Calculated properties

formula & case & theory & remark & result \\
\hline
NiSi₂ & {100}-microfaceted close-packed step (A step) on the (111) surface, CaF2-type, unreconstructed vicinal (335), 12.1 Å wide terraces terminated by a complete Si-Ni-Si trilayer, stoichiometric monolayer-high step, lowest-energy edge (PBEsol, midpoint of the chemical potential range), least coordinated atom Si (CN = 5) & RPBE on rescaled PBEsol geometries & the same calculation in r2SCAN+rVV10 missed its lab check & step formation energy E_step per unit cell along the step 572 meV; E_step per unit length 147.8 meV/Å \\
anatase cell of 8 TiO₂ units in which gallium replaces 2 of the titanium atoms and chlorine replaces 2 of the oxygen atoms & stress-free, lowest-energy arrangement identified & HSE06 on r2SCAN+rVV10 geometries & the same calculation in r2SCAN+rVV10 missed its lab check; the anatase cell is probably only metastable; these methods wrongly put other TiO2 phases below rutile & energy relative to rutile -65.2 meV per formula unit \\
β-Si3N4(0001) with 6.0 NH2 and 6.0 NH per nm² & reaction N-H* + Ir(acac)3 → N-Ir(acac)2* + Hacac (first ligand exchange), 1.50 nm² cell & HSE06-D3(BJ)//r2SCAN+rVV10 with a ωB97M-V cluster correction & not checked against measurements; a structure isn't fully relaxed & E_ads of the unreacted molecule (negative = bound) -1.03 eV; reaction energy ΔE, separated reactants → separated products 0.97 eV; ΔE_rxn from the separated reactants to the adsorbed products, prior to desorption 0.03 eV \\
MoF3 adsorbed on Si-terminated hexagonal MoSi2(10-11) & - & r2SCAN+rVV10//rev-vdW-DF2 & the same calculation in rev-vdW-DF2 missed its lab check on binding energies; the surface itself rearranges; a bond is so stretched that an adsorbate may be little more than its pieces; some starts fell apart, so it may be short-lived & harmonic free energy of adsorption at 10 Pa and 200 °C -2.41 eV; harmonic free energy of adsorption at 10 Pa and 300 °C -2.14 eV; harmonic free energy of adsorption at 10 Pa and 400 °C -1.87 eV \\
low-density amorphous InGaZnO₄ (5.24 g/cm³) & O atom (bonded to 3 In and 1 Zn; 3.42 Å from the defect) at an O vacancy holding two H (charge +2; as one H on metal and a hydroxyl; the missing O was bonded to 2 Ga and 1 Zn; nearest metals Ga at 1.8 Å, Zn at 2.0 Å, Ga at 2.7 Å, Zn at 3.1 Å and Zn at 3.6 Å) & DFT-r2SCAN & not checked against measurements; a learned potential made the glass; without the cell's charged background, about 0.2 eV higher per unit of positive charge; with the core hole its sign may differ & O 1s binding energy shift in the initial-state approximation, relative to the O mean in the pristine film -0.19 eV; O 1s BE shift (initial state only, same atom, defective minus pristine) 0.30 eV \\
bare Ru(0001) & C atom (in C10H9Ru; bonded to H, 2 C and Ru; one of 7 alike) of the adsorbed product of the step RuCp2 → C10H9Ru* + H* (RuCp2 dissociates at a C-H bond of a ring), coverage 0.99 per nm² & r2SCAN+rVV10 & the product may have lower forms & d_C-H 1.08 Å; C-C bond distance 1.43 Å; d_C-Ru 2.18 Å; height h above the top non-H atom of the adsorbate-free slab 5.4 Å \\
silicon (100) surface, initially bare with p(2×2) buckled dimers, with 8.5 × 10¹⁴ Br atoms/cm² adsorbed & A = 1.18 nm² per surface cell & r2SCAN+rVV10 & a rebuilt layer, which a real surface needn't reach & Q_Bader (mean, before modification) of surface Si that ends up bonded to 1 added Br -0.08 e; final-state mean Bader charge of surface silicon bonded to 1 added Br 0.63 e; average initial length of the Si–Si back bonds left unbroken by the modification, for surface Si atoms that bond to 1 added Br 2.348 Å; mean Si–Si back-bond length after modification, intact back bonds of surface Si bonded to 1 added Br 2.400 Å \\
amorphous SiO₂ after drying, with 1.4 free OH/nm² and exposed, strained Si centers & surface O atom (bonded to O and Si; 0.7 Å below the adsorbate-free surface's top heavy atom; one of 2 alike) beside reacted F2 (split into 2 × F (on Si)), adsorption density 0.69 nm⁻² & r2SCAN ΔSCF on r2SCAN+rVV10 geometries & its lab check passed, but had no case like this; one small patch, and a learned potential made the glass; the surface is metastable, as it has a lower form; other products may be lower & O 1s CLS in the initial-state approximation, relative to the substrate peak 1.55 eV \\